1. Al6C3N2 (space group R-3m, No. 166), lead replacing aluminum (next to 3 C), 1 out of 18: DFT (r2SCAN) lattice parameter a 3.293 Å, c-axis length 40.58 Å, doped-site bond distance d_avg, averaged over the 3 nearest neighbours 2.122 Å, relative change in volume per atom 3.106 %
2. GeSe (space group P63/mmc): DFT (r2SCAN) lattice parameter a 3.841 Å, c-axis length 7.058 Å, volumetric mass density 5.582 g/cm3, mean nearest-neighbour distance 2.834 Å, average distance from Ge to its 6 nearest neighbors 2.834 Å; vs measured: GeSe (orthorhombic, Pnma): density = 5.56 g/cm³
3. barium copper oxide Ba2CuO3 (space group Immm, No. 71): TM density of states within about 0.4 eV of the Fermi energy 0.129 states/eV per atom
4. Cu2CrGaO4 (space group C2/m), Co substituting for Cu, 1 in 8: DFT (r2SCAN) M_tot per cell 2 μ_B, maximum atom-resolved spin moment 2.556 μ_B
5. intermetallic Sc6ZnAl5 (space group Cmmm, No. 65), neutral aluminum vacancy defect (site 3 of 3), supercell of 36 atoms: DFT (r2SCAN) density of states within about 0.4 eV of the Fermi energy 0.551 states/eV per atom
6. strontium platinum copper silicide SrPt2CuSi2, slab cut parallel to the (10-10) plane, approximately 11 Å thick, indexed in the ordered unit cell, with Pd on the outermost Pt sites: DFT (LDA) (remark: doubtful) density of states within about 0.2 eV of the Fermi energy 0.360 states/eV per atom
7. magnesium cadmium telluride Mg4CdTe5 (space group R3m, No. 160), (11-20) surface plane, thickness t = 9.1 Å: hybrid DFT (HSE06) mean nearest-neighbour distance 2.747 Å, extent of the slab's atomic coordinates along the surface normal 7.451 Å, minimum distance between any two atoms 2.725 Å
8. barium titanium sulfide BaTiS4 (space group C2/c, No. 15), niobium replacing titanium, 1 out of 8: MACE-MPA-0 (machine-learned potential) energy of substitution 0.71 eV